Computed values

monoclinic HfO2 (P21/c), Nb on Hf's site next to interstitial H, charge +1, C1 symmetry by RPBE at r2SCAN's lattice → hydrogen–oxygen bond distance in the defect center 0.987 Å, H···A distance (A = nearest acceptor faced by the defect H, here O) 1.914 Å